With DFT-r2SCAN, we obtain for K1 La2 Nb1 O6 [R3, #146] a calculated energy gap of 4.26 eV.